DFT results

With HSE06, we obtain for the (110) surface of silver magnesium indium selenide AgMg2InSe4 in No. 121 (AgInSe2 termination above Mg2Se2, from the bulk band edges) an electron affinity of 4.29 eV.

Calculations on the (112) surface of Ba2Ag3AlSn4 in P-4m2 (ending in AgSn over Ba2AgAlSn2) with r²SCAN yield a work function of 3.72 eV.

With r²SCAN, we obtain for the (130) surface of scandium copper sulfide Sc3CuS in No. 63 (ScCu termination above 2 Sc) a surface energy of 1.05 J/m2.

Calculations on a dilute solid solution of arsenic in AuCu3-type YTl3 with r²SCAN (remark: it replaces Tl; with a chemical potential of -0.07 eV for the replaced atom) yield a heat of solution from its element of -0.66 eV.

With r²SCAN, we obtain for GaP3O9(011) in No. 14 (half a plane of Ga2O6 termination above P, from the bulk band edges) an ionization potential of 8.74 eV.

With r²SCAN, we obtain for Sc4AsS2(001) in No. 63 (half a plane of ScAs termination above Sc) a surface energy of 1.11 J/m2.

With HSE06, we obtain for the Vac(Ge)-P(Ge) associate in α-quartz GeO2 (remark: the host may rearrange around P_Ge–v_Ge(0); P_Ge–v_Ge can rearrange into a lower defect) a net spin moment (charge 0) of 1 μB.

With r²SCAN, we obtain for the (110) surface of TiRu3O8 in Immm (ending in O over RuO2) a work function of 5.83 eV.

Calculations on a self-trapped hole (STH) in zirconium molybdenum oxide ZrMo2O8 in No. 12 with r2SCAN+rVV10 yield a trapping energy of 0.69 eV, a level above valence band of 2.04 eV and a distortion energy of 1.35 eV.

Calculations on the (11-20) surface of chromium tungsten fluoride CrWF6 in No. 148 (F termination above F and F, from the bulk band edges) with r2SCAN+U yield an ionization potential of 6.74 eV.

With r2SCAN with HSE06 band edges, we obtain for Ca on Ga's site in CaGa2S4 in Fddd (site 32h at 0.09 0.3 0.25) (remark: further charges may be stable) a transition level above valence band (0/-1) of 1.00 eV and a transition level below conduction band (0/-1) of 2.95 eV.

With r²SCAN, we obtain for α-Ge(110) (Ge termination above Ge) a surface energy of 1.21 J/m2. As measured, Ge (Fd-3m) has a surface energy of 1.06 J/m² ({111} implied).

With r2SCAN with HSE06 band edges, we obtain for F on O's site in NaBaP3O9 in P212121 (site 4a at 0.01 0.06 0.93) a transition level above valence band (+1/-1) of 4.61 eV and a transition level below conduction band (+1/-1) of 2.85 eV.

Calculations on N(i) in wurtzite AlN in No. 186 with HSE06 yield a net spin moment (charge +3) of 0 μB, a net spin moment (charge +2) of 1 μB, a net spin moment (charge +1) of 2 μB, a net spin moment (charge 0) of 1 μB, a net spin moment (charge -1) of 0 μB and a net spin moment (charge -3) of 0 μB.

Calculations on InSb2S4F(001) in No. 12 (S termination above In, from the bulk band edges) with HSE06 yield an ionization potential of 6.19 eV.

With r²SCAN, we obtain for the (100) surface of Ti4C3N in Pm-3m (ending in Ti2C2 over Ti2CN and, on the other side, ending in Ti2CN over Ti2C2) a mean surface energy of 1.67 J/m² and a mean tensile surface stress averaged over directions of 3.5 N/m.

Calculations on Y on Ba's site in BaAlF5 in P21/c (site 4e at 0.28 0.23 0.02) with r2SCAN with HSE06 band edges yield a transition level above valence band (+1/0) of 8.59 eV, a transition level below conduction band (+1/0) of 1.09 eV, a transition level above valence band (0/-1) of 9.37 eV and a transition level below conduction band (0/-1) of 0.30 eV.

Calculations on SrZnCr(PO4)2(001) in No. 2 (Sr termination above O, from the bulk band edges) with r2SCAN+U yield an ionization potential of 3.15 eV.

With r2SCAN+rVV10, we obtain for ZnIn3AsTe4(2-10) in No. 1 (Te termination above ZnIn3AsTe3, from the bulk band edges) an electron affinity of 4.36 eV.

With r2SCAN+U, we obtain for the (01-12) surface of manganese tin fluoride MnSnF6 in No. 148 (F termination above 2 F) a moment within spheres of topmost atoms (Mn) of 4.20 μB.

Calculations on Be(B) in Sr7Zr(BO3)6 in No. 148 with HSE06 yield a transition level above valence band (+1/0) of 0.91 eV, a transition level below conduction band (+1/0) of 4.95 eV, a transition level above valence band (0/-1) of 1.38 eV and a transition level below conduction band (0/-1) of 4.48 eV.

With r²SCAN, we obtain for KCa(NH2)3(010) in No. 14 (H termination above KNH3) an outer atoms move out from slab middle (H) of -0.06 Å.

Calculations on the (10-14) surface of TlYTe2 in R-3m (ending in Te over TlY) with r2SCAN+rVV10 yield an outer atoms move out from slab middle (Te) of 0.03 Å.

With r²SCAN, we obtain for 6H-ZnSe(10-10) (half a plane of ZnSe termination above ZnSe) a filled surface states above valence top of 0.82 eV, an empty surface states below conduction bottom of 0.19 eV and a tensile surface stress averaged over directions of -0.1 N/m.